Computed values

PBEsol gives the tetragonal SrAg₂GaGe (100) surface (#107) (9.0 Å slab) a surface energy σ of 0.95 J m⁻².
r2SCAN gives triclinic Hf₂ScNb₅C₈ (#1) (short dopant–dopant distance) a shortest Sc–Sc distance of 3.190 Å.
r2SCAN predicts that a neutral Hf-on-Zr antisite in Hf3ZrP4 (P3m1) (32-atom cell) has a mean radial displacement of the defect's first coordination shell (positive outward) of -0.019 Å and a largest host-atom relaxation distance of 0.021 Å.
PBEsol predicts that the tetragonal TaNiGa (100) surface (#107) (11.4 Å slab) has a density of electronic states g(E) within roughly 0.2 eV on either side of the Fermi level of 0.750 states/eV per atom.
SG4 gives a neutral Al-on-Y antisite (Al_{Y}) in hexagonal YScPt₄Al₂ (#187) (relative to the pure elements, supercell of 32 atoms) (remark: doubtful: it includes the strain energy of another functional's geometry) a ΔE_f of 1.78 eV.
HSE12s predicts that orthorhombic RuCoNiCu₂Al₅ (#38) has a calculated E_g of 0.00 eV.
HSE06 gives the (110) surface of Ti3RuPd4 (P4/mmm) (4.5 Å film) a calculated E_g of 0.00 eV.
r2SCAN+SOC predicts that the monoclinic AgGaSTe (010) surface (#9) (4.2 Å slab) (remark: doubtful: it includes the strain energy of another functional's geometry) has a surface energy σ of 0.26 J m⁻².
LDA gives the tetragonal Pd₃Au (100) surface (#139) (9.8 Å slab) an E_vac − E_F of 5.64 eV.
r2SCAN gives Si3GeC2 (Cmc21) a formation energy of 0.03 eV per atom.
rVV10 gives a free-standing 2D crystal of monoclinic PdBr₃ (#12) (3-layer) (remark: doubtful: the cells may differ in a second way, such as a distortion that only some of them made, so their differences needn't come from the stated change) a density of electronic states g(E) within roughly 0.2 eV on either side of the Fermi level of 0.830 states/eV per atom.
HSE06 gives a Ge substitutional on Sb (Ge_{Sb}) in trigonal Y₂Pd₆Sb₃ (#157) (1/9 substitution) (remark: doubtful: it includes the strain energy of another functional's geometry) a substitution energy E_sub of -0.22 eV.
HSE06 gives orthorhombic SrEu₃Mg₄Bi₈ (#38) an average volume per atom of 31.4 Å³ per atom.
HSEsol gives the tetragonal La₅Cu₄Zn (110) surface (#123) (7.6 Å slab) a density of electronic states g(E) within roughly 0.2 eV on either side of the Fermi level of 0.810 states/eV per atom.
BEEF-vdW predicts that a Cl substitutional on S (Cl_{S}) (4-fold site) in triclinic Sc₃S₄ (#2) (1/16 substitution) (remark: doubtful: it includes the strain energy of another functional's geometry) has a substitution energy E_sub of 0.22 eV.
HISS+SOC gives the trigonal Ba₃Se₂Po (101̄0) surface (#164) (4.1 Å slab) a calculated E_g of 1.94 eV.
HSE06 predicts that the monoclinic ordered CdS₀.₇₅Te₀.₂₅ (010) surface (#8) (10.6 Å slab) has an electron affinity (EA) of 3.89 eV.
SevenNet-0 (machine-learned potential) predicts that tetragonal Ce₂Pt₅RhB₂ (#139) (remark: doubtful: the cell and its end members may not have kept one structure) has an energy of mixing ΔE_mix (reference states: CeRh₃B and CePt₃B, both in space group Pm3̄m) of -20.53 meV per atom.
LDA predicts that a Ge substitutional on Si (Ge_{Si}) in cubic Co₂FeSi (#225) (1/8 substitution) (remark: doubtful: it includes the strain energy of another functional's geometry) has a substitution energy E_sub of 0.88 eV.
PBEsol+D3 gives ZnCdSn2Sb4 (I-4) (remark: doubtful: it includes the strain energy of another functional's geometry) an energy of mixing ΔE_mix (reference states: ZnSnSb₂ and CdSnSb₂, both in space group I4̄2d) of 3.044 meV per atom.
N12 gives the tetragonal ordered In₀.₅Ga₀.₂₅Al₀.₂₅Te (100) surface (#121) (16.6 Å slab) (remark: doubtful: it includes the strain energy of another functional's geometry) a surface energy σ of 0.11 J m⁻².
HSE06 predicts that Mn substituting for Fe (site 2 of 2) in angelellite (Fe4As2O11) (P-1) (1 in 8) (remark: not the ground state) has a calculated width of the largest electronic gap close to E_F of 2.491 eV, a calculated energy separation between the highest filled and lowest empty states of 2.491 eV, a total spin magnetic moment of the cell of 39 μ_B and a highest spin magnetic moment among all atomic sites of 4.154 μ_B.
HSE06 predicts that a Zn substitutional on Co (Zn_{Co}) (site 4 of 5) in hexagonal RhCo₄ (#187) (dopant: Zn, 12.5%) has a density of electronic states g(E) within roughly 0.4 eV on either side of the Fermi level of 0.312 states/eV per atom, a DOS spin polarization near E_F of -19.69 %, a total spin magnetic moment of the cell of 14.95 μ_B and a highest spin magnetic moment among all atomic sites of 2.279 μ_B.
N12 predicts that a neutral C interstitial in Zr3Ta2WC6 (P1) (36-atom cell) has a density of electronic states g(E) within roughly 0.4 eV on either side of the Fermi level of 0.291 states/eV per atom.
AM05 predicts that a Fe substitutional on Ni (Fe_{Ni}) (site 3 of 5) in tetragonal TaMn₃Ni₁₂ (#123) (dopant: Fe, 8.33%) has a density of electronic states g(E) within roughly 0.4 eV on either side of the Fermi level of 1.010 states/eV per atom, a DOS spin polarization near E_F of 17.25 %, a total spin magnetic moment of the cell of 14.4 μ_B and a highest spin magnetic moment among all atomic sites of 3.252 μ_B.
HISS gives a neutral Mg-on-Y antisite (Mg_{Y}) in trigonal Mg₃Y₃IrCuZn (#143) (27-atom supercell) a density of electronic states g(E) within roughly 0.4 eV on either side of the Fermi level of 0.585 states/eV per atom.
r2SCAN+D3(BJ)-ATM predicts that a neutral Sc-on-Au antisite (Sc_{Au}) in cubic YScAuAg (#216) (32-atom supercell) has a density of electronic states g(E) within roughly 0.4 eV on either side of the Fermi level of 0.839 states/eV per atom.
HISS+SOC gives the tetragonal BaAl₂S₄ (100) surface (#125) (7.7 Å slab) an electron affinity (EA) of 2.47 eV.
OFR2 gives a neutral P-on-Ga antisite (P_{Ga}) (site 1 of 3) in orthorhombic ordered Ga₀.₆Al₀.₄P₀.₈Sb₀.₂ (#44) (relative to the pure elements, supercell of 50 atoms) (remark: doubtful: it includes the strain energy of another functional's geometry) a ΔE_f of 2.73 eV.
PBEsol predicts that the rhombohedral Ti₂RhNiSb₂ (112̄0) surface (#160) (4.2 Å slab) has a surface energy σ of 1.50 J m⁻².
SevenNet-0 (machine-learned potential) predicts that a neutral Ge-on-Sn antisite (Ge_{Sn}) in orthorhombic ordered Sn₀.₂₅Si₁.₂₅Ge₀.₅C (#25) (relative to the pure elements, supercell of 48 atoms) (remark: doubtful: it relaxed to a cell whose proportions differ from the given one's by over 8%) has a ΔE_f of -0.99 eV.
HISS predicts that a neutral Cu vacancy (next to 5 Cu, 4 Ga and 2 Sc) in Sc3Cu6Ga5 (C2/m) (28-atom cell) has a density of electronic states g(E) within roughly 0.4 eV on either side of the Fermi level of 0.363 states/eV per atom.